- disordered RuO2 layer on Ru(0001), with 3.8 OH per nm² (a model of ruthenium's native oxide) versus amorphous SiO2 with 4.1 OH per nm², initial uptake of tricarbonyl(trimethylenemethane)ruthenium after the inhibitor butanethiol (100 Pa; a layer with a one-molecule gap in each cell wherever it stays), precursor gas at 10 Pa: transition-state theory on r2SCAN+rVV10 (no better than guessing on published processes) (remark: this method missed its lab check on sticking probabilities; first steps on ideal surfaces, not a film's selectivity; one patch of a glass that a learned potential made; the limits are for a further step that takes 1 s or no time; the reference surface relaxed to a lower form; the slab has a lower form; this approach missed its lab check on selectivity; uptake on oxidised Ru is rough) lower limit of log10 of the uptake rate on oxidised Ru over that on SiO2 (150 °C) -15.4, lower limit of log10 of the uptake rate on oxidised Ru over that on SiO2 (250 °C) -12.4, lower limit of log10 of the uptake rate on oxidised Ru over that on SiO2 (350 °C) -10.3, upper limit of log10 of the uptake rate on oxidised Ru over that on SiO2 (150 °C) -12.8, upper limit of log10 of the uptake rate on oxidised Ru over that on SiO2 (250 °C) -8.7, upper limit of log10 of the uptake rate on oxidised Ru over that on SiO2 (350 °C) -5.2